Computed values

Q: What does HSE give for Ti2Se (P6_3/mmc, No. 194) (on the lattice of Ti2Te)?
A: The density of states within about 0.2 eV of the Fermi level is 0.532 states/eV per atom.

Q: What does MACE-MPA-0 (machine-learned potential) give for Ca2BiSb2 (Immm, No. 71)?
A: The volume is 31 Å³/atom.

Task: estimate the MS2 result for ZrHfAg (P4/nmm, No. 129) (on the lattice of ZrTaAg).
Answer: density of states within about 0.2 eV of the Fermi level 1.170 states/eV per atom

Q: What does GGA-PBEsol give for Pb6S2Te3Se (Amm2, No. 38)?
A: The highest zone-centre vibration of the computed cell is 187.8 cm⁻¹.

Task: estimate the GGA-PBEsol result for TaMoPt2 (Pmmm, No. 47).
Answer: Poisson's ratio (Hill average) 0.285, longitudinal speed of sound in a polycrystal 5.157 km/s, transverse speed of sound in a polycrystal 2.829 km/s and elastic Debye temperature 377.5 K

Q: What does TASK give for Zn2Ge2PAs3 (C2, No. 5)?
A: The computed band gap is 1.4 eV.

Q: What does optB88-vdW give for LuScIn4S8 (C2/m, No. 12)?
A: The density of states within about 0.4 eV of the Fermi level is 0.393 states/eV per atom.

Task: estimate the r²SCAN+D3(BJ) result for Zn2SCl2 (P-3m1, No. 164).
Answer: lowest optical phonon at the zone centre (negative if imaginary) 75.50 cm⁻¹